Computed values

| Formula | Symmetry | Case | Theory | Remark | Result |
|---|---|---|---|---|---|
| Cr3V | P4/mmm | neutral O interstitial defect (O_i), 32-atom supercell | DFT (PBEsol) | - | DOS near EF (about ±0.4 eV) 0.664 states/eV per atom |
| Sc3MgN | P1 | - | HSE06 hybrid DFT | - | DOS near EF (about ±0.4 eV) 0.604 states/eV per atom |
| AlGa2InS6 | C2/c | neutral interstitial In (In_i), 40-atom cell, chemical potentials of the pure elements | r2SCAN meta-GGA | - | defect formation energy 2.48 eV |
| Zn4RhY | F-43m | Hf-on-Y substitution (Hf_Y), sublattice concentration 1/4 | mBEEF | doubtful | total spin moment ms of the cell 0.332 μ_B; largest local magnetic moment (spin contribution) 0.054 μ_B |
| Ba3SrNb2O9 | P-3m1 | Zr substituting for Nb, 1 in 4 | r2SCAN meta-GGA | - | substitution energy 1.21 eV |
| MoWS3Se | - | Br-on-Se substitution (Br_Se) in a sheet, sublattice concentration 1/6 | MACE-MPA-0 (machine-learned potential) | - | substitution energy 0.52 eV |
| WU2 | I4/mmm | neutral U-site vacancy (V_U), 27-atom supercell | HSE06 hybrid DFT | - | DOS near EF (about ±0.4 eV) 1.375 states/eV per atom |
| PbTe (lead telluride) | - | film with its surfaces parallel to the (11-20) planes, film thickness ~11 Å | HSE06 hybrid DFT | - | ionization energy 4.40 eV |
| Sn2Pb2SeTe3 | C2/m | - | r2SCAN meta-GGA | doubtful | harmonic mean of the directional hole effective masses 0.083 m_0 |
| AlInN2 | Pmn21 | neutral N-site vacancy (V_N) (site 3 of 4), 32-atom supercell | r2SCAN+D4 | doubtful: the moment doesn't fit the electron count, so bands are partly filled on this k-mesh | total spin moment ms of the cell 0.629 μ_B; largest local magnetic moment (spin contribution) 0.029 μ_B |
| AgCu3Sb4 | Cm | - | DFT (PBEsol) | - | DOS near EF (about ±0.4 eV) 0.421 states/eV per atom; ΔE_mix vs. Cmcm AgSb and Cmcm CuSb 22.00 meV per atom |
| MnK2Cl4Br2 | I4/mmm | - | PET-OMat-S (machine-learned potential) | - | average volume per atom 28.8 Å³/atom |